Computed values

With r²SCAN+rVV10, we obtain for pearl ash (K2CO3) in No. 14 an E_f of -1.96 eV per atom. In the lab, it shows a formation enthalpy of -1151 kJ/mol, or -1.9882 eV/atom (298 K).
Calculations on Y2Cu3Ga5(1 0 1) surface in No. 72 with DFT-r2SCAN yield a vacuum work function of 4.08 eV.
With DFT-HSE06, we obtain for Cu2HgSnTe4 in I-42m a computed bandgap of 0.39 eV.
Calculations on TiTa2Fe8Al in No. 160 with DFT-r2SCAN yield a V/N of 13.1 Å³ per atom.